formula  symmetry  system  method  remark  result
a-In–Ga–Zn–O with cation ratio In:Ga:Zn = 1:1:2  -  O atom (bonded to 2 In and 1 Ga at 1.86 to 2.09 Å), defect-free, quenched sample 3  r2SCAN meta-GGA  such values missed their lab check; a learned potential made the glass  ¹⁷O quadrupolar coupling constant C_Q 5.33 MHz; quadrupolar asymmetry parameter ηQ 0.29
indium gallium oxide (amorphous, 3 In per 1 Ga)  -  O atom (bonded to 3 In and 1 Ga; 2.88 Å from the defect) at an O vacancy (charge 0; the missing O was bonded to 1 In and 2 Ga; nearest metals Ga at 1.6 Å, Ga at 1.9 Å, In at 2.0 Å, Ga at 3.2 Å and In at 3.2 Å)  LAK on r2SCAN geometries  such values missed their lab check; a learned potential made the glass; the sign means little, as η is near 1  ¹⁷O quadrupolar coupling constant C_Q 2.27 MHz
amorphous Os2Al3  -  melt-quenched, atoms at rest  r2SCAN + Kubo-Greenwood on PBEsol geometries  this method missed its lab check on glasses; the true value may be far higher, owing to localization; a learned potential made the glass  ρ0 319 micro-ohm cm
Br⁺ fragment ion production via e⁻ + ZnFBr → ZnF + Br⁺ + 2e⁻ in the gas phase  -  -  CCSD(T)//ωB97X-D3(BJ)  not checked against measurements  0 K thermochemical threshold energy 15.59 eV
gaseous Mo(CO)4(SMe2)  -  name: tetracarbonyl(dimethyl sulfide)molybdenum  binary-encounter-Bethe (BEB) theory on Hartree-Fock orbitals with an ωB97M-V threshold  not checked against measurements; Hartree-Fock's electronic state may differ from DFT's  electron-impact total ionization cross section (TICS) at 8 eV 0.139 Å²; electron-impact total ionization cross section (TICS) at 10 eV 1.17 Å²; electron-impact total ionization cross section (TICS) at 12 eV 2.34 Å²; electron-impact total ionization cross section (TICS) at 15 eV 4.09 Å²; electron-impact total ionization cross section (TICS) at 20 eV 8.28 Å²; electron-impact total ionization cross section (TICS) at 30 eV 15.9 Å²
InGaZnO₄ in the amorphous phase  -  O atom (bonded to 2 In, 1 Ga and 1 Zn at 1.86 to 2.59 Å), defect-free, quenched sample 7  HSE06 on r2SCAN geometries  such values missed their lab check; a learned potential made the glass  ¹⁷O quadrupolar coupling constant C_Q -2.48 MHz
Mo_i in amorphous HfAl₂O₅  -  charge +3, mean over cells' lowest sites  r2SCAN meta-GGA  this method missed its lab check; a learned potential made the glass  distance from Mo to its nearest neighbor 2.04 Å
SiH₃(NiPr₂) on the 2×1 reconstructed Ge(100) surface terminated by one Cl per dimer atom  -  coverage 0.78 per nm², intact  HSE06-D3//r2SCAN+rVV10  not checked against measurements; at best metastable, as a reacted form is lower in r2SCAN+rVV10  E_slab+ads − E_slab − E_ads,free -0.46 eV
SiC  P6₃mc, #186  one C atom replacing one Si atom at the (0001)-plane stacking fault SF(4,1), 4H polytype, Zhdanov numbers counted towards the Si face, charge 0, relative to its cubic site in the bulk  r2SCAN (VASP)  not checked against measurements  site energy at 0.3 Å from the fault center toward the cation face (cubic stacking) 0.015 eV; site energy at 2.2 Å from the fault center toward the anion face (cubic stacking) 0.011 eV; site energy ΔE in a hexagonal (h) stacking environment, 2.8 Å from the centre of the planar defect towards the cation-terminated face 0.049 eV; site energy at 4.7 Å from the fault center toward the anion face (cubic stacking) -0.011 eV; site energy ΔE in a hexagonal (h) stacking environment, 10.4 Å from the centre of the planar defect towards the cation-terminated face 0.044 eV
polar orthorhombic (Pca21) ZrO₂ with Y on 3.12% of the cation sites and Nb on 3.12% of the cation sites  -  stress-free, one quasi-random Zr30YNbO64 cell, uniform polarization reversal through the tetragonal structure  r2SCAN meta-GGA  not checked against measurements  polarization reversal barrier 35.4 meV per formula unit; energy of the polarization-reversed state with respect to the starting state, for a fixed dopant arrangement -1.9 meV per formula unit; half of the polarisation reversal 2P_s along the c-axis 51.2 μC/cm²
amorphous Al₂O₃ with 7.2 OH/nm²  -  inhibitor layer of aniline (bound by aniline + OH* → C6H6N* + H2O), 1.11 nm² cell  rev-vdW-DF2//r2SCAN+rVV10  r2SCAN+rVV10 missed its lab check on layers' densities and losses; one patch of a glass that a learned potential made; the full layer is unfavourable at 200 °C and 100 Pa; the slab has a lower form  incremental reaction energy per molecule from 3.6 to 4.5 molecules per nm² 0.64 eV; incremental reaction energy per molecule from 4.5 to 5.4 molecules per nm² 1.98 eV
amorphous In2O3  -  O atom (neighbours In at 2.03 Å (which has 5 O), In at 2.19 Å (6 O), In at 2.21 Å (6 O), In at 2.22 Å (5 O); 2.58 Å from the defect) at an O vacancy (charge +2; the missing O was bonded to 4 In; nearest metals In at 1.9 Å, In at 2.3 Å, In at 2.6 Å, In at 2.8 Å and In at 3.0 Å)  LAK on r2SCAN geometries  such values missed their lab check; a learned potential made the glass  ¹⁷O quadrupolar coupling constant C_Q 1.99 MHz; quadrupolar asymmetry parameter ηQ 0.44
AlN(10-10), with one NH2 on each top Al and one H on each top N, after replacing 2.2 NH2 per nm² by F  -  reaction NH2(surface) + HF(g) → F(surface) + NH3(g), 0.93 nm² cell  rev-vdW-DF2//r2SCAN+rVV10  not checked against measurements  ΔEr averaged over coverage from 0 to this value -1.38 eV; mean energy change of the reaction on going from 1.1 nm⁻² to this coverage -1.40 eV
Si₃₀C₁₀O₅₅H₃₀ supercell representing OSG (SiCOH) with 1 terminal methyl per 3 Si  -  one CH4 molecule, at one cell's lowest site, centred 2.38 Å from the nearest atom of the undisturbed glass, closest contact H to H 2.27 Å, at rest  r2SCAN+rVV10  the glass is a bond-switching model  rigid-host harmonic frequency ω of guest mode 7 (in descending order of frequency) 1320 cm^-1; rigid-host harmonic frequency ω of guest mode 8 (in descending order of frequency) 1310 cm^-1; rigid-host harmonic frequency ω of guest mode 9 (in descending order of frequency) 1300 cm^-1; rigid-host harmonic frequency ω of guest mode 10 (in descending order of frequency) 220 cm^-1; rigid-host harmonic frequency ω of guest mode 11 (in descending order of frequency) 150 cm^-1; rigid-host harmonic frequency ω of guest mode 12 (in descending order of frequency) 130 cm^-1
chlorinated m-HfO₂(-111) with 9.2 Cl/nm²  -  reaction Hf* + 4 Cl* + CO(g) → Hf vacancy + HfCl4(CO)(g) at a top Hf atom (originally bonded to 4 O and 3 Cl), 1.31 nm² cell  rev-vdW-DF2//r2SCAN+rVV10  not checked against measurements; includes the strain of a crowded layer; may include a rearrangement of the surface  overall reaction energy, normalized per atom removed 0.51 eV
a-In–Ga–Zn–O with cation ratio In:Ga:Zn = 5:1:6  -  O atom (bonded to 1 In, 1 Ga and 2 Zn; 2.86 Å from the defect) at interstitial H (charge +1; as a hydroxyl; nearest metals Zn at 2.5 Å, In at 2.5 Å, Ga at 2.6 Å, Zn at 2.7 Å and Zn at 3.0 Å)  LAK on r2SCAN geometries  such values missed their lab check; a learned potential made the glass; includes a lasting rearrangement of the glass  ¹⁷O quadrupolar coupling constant C_Q -2.01 MHz